Calculated properties

Task: estimate the r2SCAN+D3(BJ) result for SnSTe (P2_1/c, #14).
Answer: volume 33.4 Å3/atom

Q: What does SG4 give for a neutral Rh-on-Y antisite in YRh2Sn (P4/mmm) (32-atom cell, from the pure elements) (remark: doubtful: it includes the strain energy of another functional's geometry)?
A: The E_f is 2.86 eV.

Q: What does r²SCAN give for a (110) slab of MgZr3Ti2 (P4/mmm, #123) (film thickness 8.5 Å)?
A: The avg. NN distance rNN is 2.894 Å, the geometric slab thickness excluding atomic radii is 6.500 Å and the shortest interatomic distance is 2.833 Å.

Q: What does r2SCAN+D3(BJ) give for a neutral magnesium vacancy defect (site 5 of 5) in Mg14InBi (P4/mmm, #123) (32-site supercell, all Δμ = 0 relative to the elemental phases) (remark: doubtful: it includes the strain energy of another functional's geometry)?
A: The E_f is 0.76 eV.